First-principles data

crystal & space group & method & result \\
\hline
BaCuFeO$_{3}$ & I4/mmm & r2SCAN+U & theoretical band gap 0.3 eV \\
GaBi & Pnnm & r2SCAN+rVV10 & density 7.58 g/cm³; energy above competing phases 66 meV/atom; cohesive energy 2.72 eV/atom; states at Fermi level 0.05 per eV per atom \\
InTiO & P4/nmm & r²SCAN & largest atomic moment 0.52 μB; magnetisation 0.00 T; size of the spin polarisation at Fermi level 0.00 %; lead of parallel spins over the best other order -12 meV per magnetic atom \\
Sr$_{3}$BiN & P6$_{3}$/mmc & r²SCAN & energy of formation -1.1 eV per atom \\